Computed values

MACE-MPA-0+D3(BJ) (machine-learned potential) run on monoclinic MgCaO₆ [C2, no. 5] finished: energy of mixing ΔE_mix (reference states: CaO₃ and MgO₃, both in space group Aea2) = 0.661 meV atom⁻¹